Calculated properties

When an As atom occupying a S lattice site (As$_{\mathrm{S}}$) (next to 2 Cu and 2 Zr) in a sheet of Cu$_2$ZrS$_3$ (sublattice concentration 1/18) is calculated with GAM, the calculated largest eigenvalue gap in the neighborhood of the Fermi level is 0.886 eV and the calculated E$_{gap}$ (HOMO-LUMO) is 0.000 eV.
When the (100) surface of Tl2HSBr [P21/m] (6.0 Å film) is calculated with r²SCAN+rVV10+SOC, the electron affinity (EA) is 2.85 eV.
We ran PBEsol on K$_2$O$_6$ICl [Pm] (remark: doubtful) and found that its electron band mass is 0.70 m_e.
We ran GAM on the (100) surface of U2Co2Al [P4/mbm] (14.0 Å film) (remark: doubtful) and found that its net magnetization is 0.69 Bohr magnetons per atom.
We ran HSE06 on the TaSn (001) surface [P2$_1$3] (10.8 Å thick) and found that its calculated band gap E$_g$ is 0.00 eV.
We ran optB88-vdW on Al substituting for Mn (4-fold site) in CuMn5S8 [I-4m2] (1 in 10) and found that its density of states within about 0.4 eV of the Fermi energy is 0.578 states/eV per atom, its near-E$_F$ spin polarization is -66.38 %, its net μ$_{spin}$ per cell is 12.01 μ_B and its max. atomic spin moment m$_s$ is 3.479 μ_B.
We ran PBEsol+DMFT on HfIrCoZn [F-43m] and found that its calculated band gap E$_g$ is 0.00 eV.
We ran PBEsol on a freestanding sheet of calcium diiodide [R-3m] (4 monolayers) and found that its calculated direct band gap is 4.150 eV.
We ran PBEsol on Pb$_3$Sn$_3$S$_4$Se$_2$ [Cm] and found that its atomic volume is 25.5 A^3/atom.
We ran optPBE-vdW on the RuCoNi$_2$ (10-10) surface [R-3m] (5.1 Å thick) and found that its E$_{vac}$ − E$_F$ is 4.91 eV.
When the Sn$_4$SbP$_2$ (10-11) surface [R-3m] (7.0 Å thick) is calculated with r2SCAN, the calculated band gap E$_g$ is 0.00 eV.
We ran HSE06 on the RhNiCuZn (110) surface [F-43m] (8.2 Å thick) and found that its net magnetization is 0.25 Bohr magnetons per atom.
When the Nb$_2$Mo (001) surface [I4/mmm] (9.7 Å thick) is calculated with PBEsol, the E$_{vac}$ − E$_F$ is 3.86 eV.
When the TiIrCuAl (110) surface [F-43m] (8.5 Å thick) is calculated with HSE06 (remark: doubtful: it includes the strain energy of another functional's geometry), the surface energy per unit area is 1.89 J/m^2.
When LaYNi$_4$Sn$_2$ [P-6m2] is calculated with PBEsol, the unit cell dimension a is 4.343 angstrom and the c lattice constant is 8.866 angstrom.
When the (101) surface of CaLaCo4Ge4 [P4/mmm] (3.7 Å film) is calculated with PBEsol, the E$_{vac}$ − E$_F$ is 4.59 eV.
We ran PET-MAD-S 1.6 (machine-learned potential) on Hg$_2$PoTe [P4/mmm] and found that its bulk modulus B is 50 GPa.
We ran r2SCAN on the LaYGa$_2$ (110) surface [P4/mmm] (5.1 Å thick) and found that its nearest-neighbor distance averaged over all atoms is 3.083 angstrom, its slab thickness between the outermost nuclei is 3.306 angstrom and its min. internuclear distance is 3.030 angstrom.
We ran MACE-MPA-0 (machine-learned potential) on Ce$_2$CoIr$_3$B$_4$C$_2$ [C222] and found that its polycrystalline transverse sound velocity is 2.545 km/s and its Debye temperature derived from elastic moduli is 368.4 K.
We ran rVV10 on a Tc atom occupying an Os lattice site (Tc$_{\mathrm{Os}}$) in OsHCl$_6$ [C2/m] (sublattice concentration 1/4) and found that its net μ$_{spin}$ per cell is 0.999 μ_B and its max. atomic spin moment m$_s$ is 1.543 μ_B.
When the CaNi$_3$Sb$_2$ (100) surface [C2/m] (14.2 Å thick) is calculated with PBEsol, the E$_{vac}$ − E$_F$ is 4.10 eV.
When Ni$_2$CuAl [R-3m] is calculated with r2SCAN, the unit cell dimension a is 2.593 angstrom and the c lattice constant is 47.98 angstrom.
We ran r2SCAN on the (311) surface of L12 Ni3Fe [Pm-3m] (4.2 Å film) and found that its calculated band gap E$_g$ is 0.00 eV.
When a Gd atom occupying a Bi lattice site (Gd$_{\mathrm{Bi}}$) in rhombohedral bismuth triselenide (sublattice concentration 1/14) is calculated with r²SCAN+D3(BJ), the substitution energy is -4.13 eV.